Task: estimate the r²SCAN result for a Ga atom (neighbours O at 1.78, 1.85 and 1.95 Å; H at 1.53 Å; nearest metal Ga at 3.17 Å; 1.53 Å from the defect) at an O vacancy holding two H (charge 0; as two H on metals; the missing O was bonded to 1 In and 2 Ga; nearest metals Ga at 1.6 Å, Ga at 2.1 Å, In at 2.4 Å, Ga at 3.2 Å and Ga at 3.6 Å) in a-In-Ga-O (cation ratio In:Ga = 1:5) (remark: not checked against measurements; a learned potential made the glass; with the core hole its sign may differ).
Answer: Ga 1s binding energy shift without final-state effects, relative to the Ga average in the defect-free film -0.65 eV and initial-state chemical shift of the Ga 1s XPS binding energy from the same atom's defect-free value -0.20 eV

Q: What does binary-encounter-Bethe (BEB) theory on G0W0 levels//ωB97X-D3(BJ) give for gaseous Ti(C5Me5) (name: (pentamethylcyclopentadienyl)titanium) (remark: not checked against measurements; a ground state's spin is unsure)?
A: The total electron-impact ionization cross section at 8 eV is 1.39 Å², the total electron-impact ionization cross section at 10 eV is 3.16 Å², the total electron-impact ionization cross section at 12 eV is 4.74 Å², the total electron-impact ionization cross section at 15 eV is 7.96 Å², the total electron-impact ionization cross section at 20 eV is 14.8 Å² and the total electron-impact ionization cross section at 30 eV is 24.0 Å².